Simulation summary

* YIrCuGe2 in I-4m2: DFT-r2SCAN formation energy per atom -0.61 eV atom⁻¹
* monoclinic Ac$_{2}$CdTcO$_{6}$ in C2/m, #12: DFT-r2SCAN formation energy per atom -2.65 eV atom⁻¹
* V2Ru in I4/mmm: DFT-r2SCAN formation energy per atom -0.38 eV atom⁻¹
* Mg2NiSn2 in C2/m: DFT-r2SCAN formation energy per atom -0.16 eV atom⁻¹